Calculated properties

We ran harmonic transition-state theory on optB88-vdW//rev-vdW-DF2 on the reaction Rh(C2H4)2(Cp)* + H* → Rh(C2H4)2* + CpH* on Rh(211) (remark: the same calculation in rev-vdW-DF2 missed its lab check on barriers; a pose with a barely broken bond is lower; only an estimate, as no saddle converged) and found that its log10 of the backward rate constant in s⁻¹ (300 °C, per site at unit coverages) is -5.2.
We ran harmonic transition-state theory on RPBE//rev-vdW-DF2 on the reaction Nb(N(CH3)2)* + H* → Nb* + HN(CH3)2* on Si-terminated NbSi2(10-12) (remark: the surface itself rearranges) and found that its log10 of the backward rate constant in s⁻¹ (300 °C, per site at unit coverages) is 5.5.
When the reaction SiClF* → SiCl* + F* on Si-terminated C54-TiSi2(111) precovered with 17.6 Si per nm² (1.36 nm² cell) is calculated with harmonic transition-state theory on optB88-vdW//rev-vdW-DF2 (remark: the same calculation in rev-vdW-DF2 missed its lab check on clean surfaces' barriers; the surface itself rearranges; the layer rearranges into a lower form than its reference; an adsorbed state may be short-lived; the layer has a lower arrangement that the search missed; the search may have missed a lower arrangement of the layer), the log10 of the backward rate constant in s⁻¹ (300 °C, per site at unit coverages) is 4.1.
When the dissociation of adsorbed NH into adsorbed H and N on Si-terminated tetragonal MoSi2(112) is calculated with harmonic transition-state theory on RPBE//rev-vdW-DF2 (remark: the surface itself rearranges), the log10 of the backward rate constant in s⁻¹ (300 °C, per site at unit coverages) is 1.7.
We ran harmonic transition-state theory on r²SCAN+rVV10//rev-vdW-DF2 on the reaction Ti(N(CH3)2)* + H* → Ti* + HN(CH3)2* on Al-terminated Al3Ti(110) (remark: the same calculation in rev-vdW-DF2 missed its lab check on barriers; may include the slab's own magnetism) and found that its log10 of the backward rate constant in s⁻¹ (300 °C, per site at unit coverages) is 5.6.
When the reaction HCOOH* → HCO* + OH* on Ru(0001) precovered with 1.9 (EtCp) per nm² (surface cell area 1.59 nm²) is calculated with harmonic transition-state theory on RPBE//rev-vdW-DF2 (remark: an adsorbed state may be short-lived), the log10 of the backward rate constant in s⁻¹ (300 °C, per site at unit coverages) is 9.5.
We ran harmonic transition-state theory on r²SCAN+rVV10//rev-vdW-DF2 on the bond-breaking step that turns adsorbed CH3OH into adsorbed CH3O plus hydrogen adatom on Co/Si-terminated CoSi(100) (remark: the same calculation in rev-vdW-DF2 missed its lab check on barriers; the energy of spin polarization is rev-vdW-DF2's; the slab's lower magnetic state isn't used) and found that its log10 of the backward rate constant in s⁻¹ (300 °C, per site at unit coverages) is 2.4.
When Ti(HBr)NBr2* formation from Ti(NH)Br3* on N/Ti-terminated TiN(100) is calculated with harmonic transition-state theory on RPBE//rev-vdW-DF2 (remark: a bond is so stretched that an adsorbate may be little more than its pieces), the log10 of the backward rate constant in s⁻¹ (300 °C) is 13.1.